With DFT-r2SCAN, we obtain for MnZn$_{4}$Se$_{5}$ (11-20) in R3m, no. 160 (4.1 Å thick) a valence band maximum below the vacuum level of 5.67 eV.
Calculations on HfZrTi$_{2}$O$_{8}$ (1 0 0) in I-4m2, no. 119 (10.2 Å thick) with DFT-PBE yield a valence band maximum below the vacuum level of 7.03 eV.
With rev-vdW-DF2, we obtain for a sheet of WMoO6 in Pmn21 (2 layers) a valence band maximum below the vacuum level of 8.37 eV.
Calculations on a (110) thin film of BSb (boron antimonide) (roughly 8 Å in thickness, outermost Sb sites occupied by N) with DFT-PBE yield a valence band maximum below the vacuum level of 5.40 eV.
Calculations on the (10-10) surface of wurtzite InN in P63mc (9.2 Å film) with DFT-PBE yield a valence band maximum below the vacuum level of 5.08 eV.
Calculations on Ge$_{2}$N$_{2}$O (0 1 0) in Cmc2$_{1}$, no. 36 (8.7 Å thick) with DFT-PBE yield a valence band maximum below the vacuum level of 6.57 eV.
With LDA+U, we obtain for a sheet of GeCrTe3 in R-3 (2 layers) a valence band maximum below the vacuum level of 5.11 eV.
With DFT-r2SCAN, we obtain for Mg$_{3}$ZnO$_{4}$ (1 1 0) in P4/mmm, no. 123 (10.6 Å thick) a valence band maximum below the vacuum level of 4.94 eV.
With PW91, we obtain for GaAlNAs (11-20) in P3m1, no. 156 (5.4 Å thick) a valence band maximum below the vacuum level of 5.05 eV.
With DFT-PBEsol, we obtain for an isolated sheet of W$_{2}$MoTeS$_{3}$Se$_{2}$ (remark: doubtful) a valence band maximum below the vacuum level of 5.06 eV.
With DFT (LDA), we obtain for CaGaGeH (11-20) in P3m1, no. 156 (8.3 Å thick) a valence band maximum below the vacuum level of 4.24 eV.
With HSE06@PBE, we obtain for the (010) surface of SnGe4STe4 in Cm (4.2 Å film) a valence band maximum below the vacuum level of 5.04 eV.
Calculations on Al$_{4}$SiO$_{8}$ (0 0 1) in C2/m, no. 12 (14.8 Å thick) with RPBE yield a valence band maximum below the vacuum level of 6.43 eV.
With DFT (LDA), we obtain for Ga$_{3}$Al$_{2}$As$_{3}$Sb$_{2}$ (1 0 0) in I-4m2, no. 119 (4.2 Å thick) a valence band maximum below the vacuum level of 5.11 eV.
Calculations on the (010) surface of Ga4AlAs5 in Cm (8.2 Å film) with DFT-PBE yield a valence band maximum below the vacuum level of 5.06 eV.
Calculations on an isolated sheet of SnHgSe$_{2}$ in Cm, no. 8 (3-layer stack) with r2SCAN+D3(BJ) (remark: doubtful) yield a valence band maximum below the vacuum level of 5.64 eV.
Calculations on an isolated sheet of InS (indium monosulfide) with DFT (LDA) yield a valence band maximum below the vacuum level of 5.80 eV.
With optB88-vdW, we obtain for the (11-20) surface of wurtzite GaP in P63mc (7.7 Å film) a valence band maximum below the vacuum level of 5.61 eV. When GaP (F-43m) is measured, the ionisation energy is 6.01 eV.
With PBE0@PBE, we obtain for MgZnTe$_{2}$ (11-20) in P3m1, no. 156 (6.7 Å thick) a valence band maximum below the vacuum level of 6.49 eV.
Calculations on a sheet of tetragonal BiOI in P4/nmm (3 layers) with r2SCAN+rVV10 yield a valence band maximum below the vacuum level of 6.61 eV.
Calculations on hexagonal zinc(II) selenide (10-10) (3.5 Å thick) with HSE06@PBE yield a valence band maximum below the vacuum level of 6.47 eV. When ZnSe (F-43m) is measured, the ionisation energy is 6.7 eV (approximate value).
With HSEsol, we obtain for Al$_{4}$P$_{2}$AsSb (11-20) in R3m, no. 160 (10.0 Å thick) a valence band maximum below the vacuum level of 5.40 eV.
With r2SCAN+SOC, we obtain for InGaPSb (11-20) in R3m, no. 160 (6.4 Å thick) a valence band maximum below the vacuum level of 5.06 eV.
Calculations on an isolated sheet of HfTiS$_{4}$ in C2/c, no. 15 (1 monolayer) with r2SCAN+D3(BJ) yield a valence band maximum below the vacuum level of 6.41 eV.